crystal  symmetry  system  method  remark  result
CdI2-type hafnium disulphide  -  under uniaxial strain of +1% in the [0001] direction  rev-vdW-DF2  -  effective mass of electrons 0.56 m_e
Co2Ag3Ni3  Amm2  -  LDA  doubtful: it includes the strain energy of another functional's geometry  formation enthalpy 0.24 eV per atom
MgCdZnPbS<sub>4</sub>  No. 82  -  TASK  -  calculated band gap 2.82 eV
CrFe<sub>2</sub>Ni<sub>5</sub>  No. 139  -  PBEsol  doubtful  elastic tensor component C<sub>13</sub> 168.6 GPa; elastic tensor component C<sub>33</sub> 329.4 GPa; elastic tensor component C<sub>44</sub> 155.2 GPa; highest spin magnetic moment among all atomic sites 2.575 μB; Poisson's ratio (Hill) 0.278; v<sub>L</sub> (polycrystal) 6.382 km/s